[hybrid DFT (HSE06)] wurtzite GaN, Ca_Ga–Mg_Ga center, charge 0, spin 1, about C1 symmetry, nucleus: N with 3 Ga at 1.95 to 1.99 Å and 1 Ca at 2.27 Å, 3.85 Å from the atom with the most spin: nitrogen-14 hyperfine interaction tensor eigenvalue closest to zero = -4.03 MHz, ¹⁴N HFC principal value A_ii (second largest in magnitude) = -4.07 MHz, A(¹⁴N) principal value (largest in magnitude) = 48.8 MHz, core spin-polarisation contribution to the ¹⁴N Fermi contact term = -17.9 MHz
[rev-vdW-DF2] CH3O adsorbed on Ir(111) precovered with 2.5 Me-amd per nm², 1.61 nm² cell, Me-amd: N,N'-dimethylacetamidinate: net Bader charge of the adsorbate = -0.47 e, work function change upon adsorption, ΔΦ = 0.01 eV, highest harmonic wavenumber of the adsorbate = 2846 cm-1
[LDA + Kubo-Greenwood on PBEsol geometries] Cu (Fm-3m), randomly placed Zn atoms on Cu sites, 12.0 per 100 lattice sites, atoms at rest, averaged over directions: residual (zero-temperature) resistivity = 1.9 uOhm cm, residual resistivity per unit defect concentration = 0.16 μΩ cm per % of sites
[LAK ΔSCF on r²SCAN geometries] amorphous GaZnO_x (Ga/Zn = 5/1), Ga atom (neighbours O at 1.88, 1.91, 1.95, 1.96 and 1.98 Å; nearest metal Ga at 2.71 Å), defect-free, quenched sample 3 (remark: not checked against measurements; a learned potential made the glass): ΔE_B(Ga 2p) with respect to the pristine-film Ga average = -0.18 eV
[HSE06 on r²SCAN geometries] amorphous InGaO_x (In/Ga = 2/1), O atom (bonded to 1 In and 3 Ga; to 3 Ga without the defect; 3.08 Å from the defect) at an O vacancy (charge 0; the missing O was bonded to 2 In and 2 Ga; nearest metals Ga at 1.6 Å, Ga at 1.7 Å, In at 2.6 Å, In at 2.8 Å and Ga at 3.4 Å) (remark: such values missed their lab check; a learned potential made the glass; includes a lasting rearrangement of the glass): ¹⁷O quadrupole coupling constant (C_Q) = 2.50 MHz
[r²SCAN+rVV10] Si(100)-(2×1):H, one H per surface dimer atom, reaction Si-H* + Cu(acac)2 → Si-Cu(acac)* + Hacac (ligand exchange on a hydrogen-ended surface), 1.18 nm² cell: zero-point correction to E_ads before reaction = -0.01 eV, ΔZPE of reaction (separated reactants → separated products) = 0.08 eV
[r²SCAN on r²SCAN+rVV10 geometries] (101)-oriented α-cristobalite SiO2 with a single-silanol surface concentration of 4.9 × 10¹⁴ cm⁻², Cl atom (bonded to W; one of 3 alike) of intact adsorbed WCl5, coverage 0.61 per nm² (remark: less sure, as electrons probably drifted into a level that the hole pulls down): Bader charge of Cl with the core hole (hole charge included) = 0.08 e, extra electrons in the adsorbate's Bader volumes with the core hole relative to the ground state (overestimate of charge transfer) = 0.09
[rev-vdW-DF2] AlS monolayer of the GaSe structure type on a polar single-layer α-In2Se3 substrate, 2×2 on √3×√3 cells, rotated by 30°, the polar layer strained to fit, the polar layer's dipole towards GaSe-type AlS, which lies on its fourfold side (remark: not checked against measurements; sensitive to the choice of valence shells): interlayer adhesion energy = 12.81 meV Å⁻², interlayer separation measured between the facing planes of atoms = 3.400 Å
[PBE0-D3(BJ)//ωB97X-D3(BJ)] reactant complex of the gas-phase protolysis Co(acac)2 + CH3OH → Co(CH3O)(acac) + Hacac, quartet; Hacac: acetylacetone (enol), acac: acetylacetonate (remark: not checked against measurements): relative enthalpy ΔH at 298 K (isolated reactants taken as zero) = -26.3 kJ/mol
[hybrid DFT (HSE06)] α-Ge, S_Ge–Sn_Ge center, in its lowest form at each charge: thermodynamic transition level ε(+1/0) relative to the valence band maximum at a hydrostatic volumetric strain of -1.5% = 0.486 eV, thermodynamic transition level ε(+1/0) relative to the valence band maximum at a hydrostatic volumetric strain of +1.5% = 0.525 eV, defect level (+1/0) above E_v with +2% biaxial strain in the (001) plane, in the energetically preferred orientation = 0.331 eV, CTL (+1/0) from the valence band edge at -1% strain, [110] uniaxial loading, most favourable orientation = 0.406 eV, CTL (+1/0) from the valence band edge at +1% strain, [110] uniaxial loading, most favourable orientation = 0.436 eV
[DFT (r2SCAN)] 4H-SiC (P6_3mc, No. 186), Si_C–Si_C center, 4H polytype, charge 0, Cs symmetry, local vibrational mode: the highest of 5, in a phonon gap (remark: its lab check passed, but had no case like this): isotopic shift Δν in the harmonic approximation (³⁰Si relative to ²⁸Si at the Si atom of the defect) = -4.0 cm-1
[DFT (r2SCAN)] hexagonal La2O3 (P-3m1, No. 164), vanadium substituting for La, net spin 1 μB at charge +1 and 2 μB at charge 0 (remark: from an extrapolated curve; such barriers missed their lab check, and real ones can be far lower): classical e⁻ capture barrier (CCD curve crossing, q_initial = +1) = 0.06 eV
[ωB97M-V//ωB97X-D3(BJ)] the gas-phase protolysis GeCl4 + PH3 → GeCl3PH2 + HCl (remark: this method missed its lab check on activation energies): enthalpy of the singlet transition state relative to the separated reactants at 298 K = 153.3 kJ/mol
[DFT (r2SCAN)] zinc oxide (ZnO) (P6_3mc, No. 186), Hg substituting for Zn at an a-type threading edge dislocation (TED), Burgers vector 1/3⟨11-20⟩, line along [0001], glide plane (1-100), core structure: 8 ring, one defect per 10.4 Å of line: d_min(Hg–X) in bulk, X = any neighboring atom, charge state 0 = 2.23 Å, Löwdin charge of Hg in the bulk, charge state 0 = 1.27 e, defect-induced volume change upon relaxation in the bulk, charge 0 = 9.3 Å³
[PBE0-D3(BJ) on r²SCAN+rVV10 geometries] a-CaMgSi2O6, reaction Ca-O + HF → Ca-F + H-O of one molecule with one Ca-O bond, at one 2.36 Å bond picked as typical, with the attacked Ca bonded to 6 O, and the leaving O to 1 Si, 1 Mg and 1 Ca at angles of 104° and 129° to the bond (remark: barely checked against measurements; a learned potential made the glass; other bonds change too; probably about 0.2 eV too low, to judge by coupled cluster on molecules; the search is unsure in glasses with a metal; the attacked bond doesn't fully break): saddle-point energy (isolated molecule + pristine glass taken as zero) = 0.29 eV, E_a (from the molecule's lowest state next to the bond) = 0.82 eV
[r²SCAN with HSE06 band edges] zinc-blende ZnS (F-43m), F on S's site (remark: this method missed its lab check): most positive stable charge = 1 e, minimum stable charge state = -1 e
[harmonic transition-state theory on RPBE//rev-vdW-DF2] splitting of surface-bound CH3CH2CH3 into surface-bound CH3CHCH3 and one hydrogen adatom on the nickel/silicon-terminated (010) face of NiSi (b the shortest axis, c the longest) (remark: the reactant is unbound in this method, so this means little): lg(k_fwd/s⁻¹) at 200 °C = -3.0, lg(k_fwd/s⁻¹) at 300 °C = -0.5, lg(k_fwd/s⁻¹) at 400 °C = 1.4
[PBEsol on HSE06 geometries] monoclinic HfO2, Ba_Hf–Cu_i center, charge 0, spin 1/2, about C1 symmetry, nucleus: Cu with 4 O at 1.90 to 1.93 Å and 2 Hf at 2.55 to 2.56 Å, part of the defect and with the most spin (remark: transition-metal guests' couplings missed their lab check; much of the isotropic part may be the PAW potential's error; the orbital term is left out, and may be large): isotropic hyperfine coupling constant a_iso for ⁶³Cu = -240 MHz
[HSE06+D3(BJ)] O dangling bond (backed by two Hf) near the interface of amorphous HfO2 on monolayer MoS2, 1.5 Å into the amorphous HfO2 from interface 2, total charge 0, reaction: O-H + H′2 → O-H′ + HH′ (remark: one path at one site in one model; may include a change elsewhere in the stack; not checked against measurements): relative energy of the initial configuration (zero: neutral passivated defect alone + gaseous H2) = 0.01 eV, transition-state energy E_TS referenced to the isolated neutral passivated dangling bond and H2(g) = 1.93 eV, energy of the final configuration relative to an isolated uncharged passivated centre and one H2 molecule in vacuum = 0.29 eV
[DD-r²SCAN] beta-Ga2O3 (C2/m), C on O's site next to Ca on Ga's site, in its lowest form at each charge (remark: the pair may not be bound; not checked against measurements): defect relaxation volume in charge state -2 at E_F = E_VBM = 21.9 Å³, relaxation volume for q = -2, E_F at the CBM = 7.5 Å³
[rev-vdW-DF2] uncovered (110) surface of TiO2 with the rutile structure, ordered monolayer of the thiol C2H6S (R-SH → RS* + H*, R = ethyl, H* on a surface anion) (remark: not checked against measurements; sensitive to the slab's thickness; a small difference, which magnifies errors; at one density or more, protons moved, so the layer isn't quite the equation's product): ΔE_rxn per additional molecule for a coverage change from 2.61 to 3.49 nm⁻² (exothermic if negative) = -0.9 eV
[DFT (r2SCAN)] amorphous InGaO_x (In/Ga = 3/1), Ga atom (bonded to 4 O; 2.31 Å from the defect) at interstitial H (charge -1; as a hydroxyl; nearest metals Ga at 2.3 Å, In at 2.7 Å, In at 2.8 Å, In at 2.9 Å and In at 3.1 Å) (remark: not checked against measurements; a learned potential made the glass; metals trap two of the electrons, and in HSE06 such forms are almost never as stable as charge +1; includes a lasting rearrangement of the glass; without the cell's charged background, about 0.2 eV higher per unit of positive charge; with the core hole its sign may differ): Ga 1s binding energy shift in the initial-state approximation, relative to the Ga mean in the pristine film = -0.13 eV, initial-state gallium 1s core-electron binding energy minus that of the same atom without the defect = -0.33 eV
[DFT (r2SCAN)] interstitial Ni in PSG, P/Si = 0.125, charge +1, mean over cells (remark: the glass is a bond-switching model): QTAIM charge of Ni at the start of migration = 0.78 e, M_tot at the migration IS = 1 μ_B, d_NN(Ni) in the initial state of migration = 1.93 Å, E_strain of the glass (initial state of migration) = 0.58 eV
[LC-ωPBE-D3(BJ)/SMD//B3LYP-D4] aqueous oxidation of the Si-P bond of Si(OH)3-PH2 (a cluster model of phosphorus-doped silicon) by HO2⁻, 3 further explicit waters, etchant at 1 mol/L, multistep oxidation (remark: this method missed its lab check): Gibbs energy ΔG of the post-reactive complex relative to the reactants at infinite separation (25 °C) = -417.6 kJ/mol
[PBEsol ΔSCF on r²SCAN+rVV10 geometries] clean (110) surface of In0.5Ga0.5As, F atom (in F3S, which has no bond to the surface; bonded to S; F-S 1.58 Å) of reacted SF6 (split into F3S (with no bond to the surface), F (on In), F (on As) and F (on Ga)), coverage 0.69 per nm² (remark: its lab check passed, but had no case like this; the alloy is an ordered stand-in; other products may be lower; less sure, as electrons probably drifted into a level that the hole pulls down): F 1s BE (vs. E_vac of the adsorbate-free surface, one-point calibration to experiment) = 692.58 eV
[BEEF-vdW on rev-vdW-DF2 geometries] bare RuO2(110), ordered monolayer of the amine C18H39N (R-NH2 → RNH2*, R = octadecyl), 3.4 molecules per nm², 2 per cell (remark: this kind of calculation missed its lab check; r2SCAN+rVV10's magnetism here may be an artefact; such changes were mostly too negative; without spin, though the layer may be magnetic): work function shift ΔΦ on coating = -1.87 eV
[DFT (r2SCAN)] a-In–Ga–Zn–O with cation ratio In:Ga:Zn = 3:2:1, O atom (bonded to 1 In, 1 Ga and 1 Zn; to 1 In, 1 Ga and 2 Zn without the defect; 2.77 Å from the defect) at an O vacancy holding one H (charge +1; as H on metal; the missing O was bonded to 1 In, 2 Ga and 1 Zn; nearest metals Ga at 1.8 Å, In at 2.0 Å, Ga at 2.6 Å, Zn at 3.1 Å and Ga at 3.2 Å) (remark: such values missed their lab check; a learned potential made the glass): ¹⁷O quadrupole coupling constant (C_Q) = 4.96 MHz, electric-field-gradient (EFG) asymmetry η = 0.06
[ωB97M-V/C-PCM//B3LYP-D4] aq. reaction forming Si(OH)4 plus TiF4 from HF plus TiF3(OSi(OH)3), undissociated molecules at 1 mol/L in pure water, no explicit solvent (remark: checked against only a few measurements): ΔG_rxn at 25 °C = -19.6 kJ/mol
[PBEsol on rescaled r²SCAN geometries] zirconium silicide (ZrSi2) (Cmcm, No. 63), substrate-free layer, 0.84 nm thick, parallel to the (110) plane, 14 atomic layers, both faces Si-terminated and cut 0.37 Å above the next Si layer, 300 K, current along [001] (remark: not checked against measurements): ballistic Landauer conductance per unit width at μ − E_F = -0.2 eV = 4.80 G₀/nm, ballistic Landauer conductance per unit width at μ − E_F = -0.1 eV = 3.92 G₀/nm, ballistic Landauer conductance per unit width at μ − E_F = +0.1 eV = 4.60 G₀/nm, ballistic Landauer conductance per unit width at μ − E_F = +0.2 eV = 3.63 G₀/nm
[hybrid DFT (HSE06)] zinc blende GaAs (F-43m, No. 216), Ga_As–Ga_As center, charge 0, spin 1, about Cs symmetry, nucleus: Ga with 3 As at 2.44 to 2.52 Å and 1 Ga at 2.56 Å, 2.56 Å from the atom with the most spin, mean of 2 alike (remark: the ground state is unsure): spin density integrated over the atom's Voronoi cell = 0.030 electrons, spin-up minus spin-down s occupation in the atom's PAW sphere = 0.003 electrons, p-projected spin magnetization within the atom's PAW sphere = 0.015 electrons, d-projected spin magnetization within the atom's PAW sphere = 0.005 electrons
[r²SCAN+rVV10] polar o-phase (Pca21) Hf0.5Zr0.5O2 (101) film with 8 layers of metal ions and vacuum on both sides, polar axis c, Hf and Zr in alternate planes, with 1 H2O taken up on each face and 1 × (H⁺ taken off on the positive face and H⁺ added on the negative face) per 37 Å² cell (remark: not checked against measurements; the bare film is only metastable; sensitive to the arrangement of H): ΔIP vs. bare film (bulk VBM reference, mean of both surfaces) = -0.23 eV
[hybrid DFT (HSE06)] alpha-Al2O3 (R-3c, No. 167), Si_Al–O_i center, charge 0, spin 1/2, about C1 symmetry, nucleus: O with 3 Al at 1.83 to 1.94 Å and 1 O at 1.89 Å, 1.89 Å from the atom with the most spin (remark: this charge is never the stable one): p-projected spin magnetization within the atom's PAW sphere = 0.402 electrons